DFT results

Ta2WTi (Fm-3m, #225) by GGA-PBEsol -> D(E) averaged from about 0.2 eV below to about 0.2 eV above E_F 1.437 states/eV per atom, Fermi-surface average of v_F 4.681 10⁵ m/s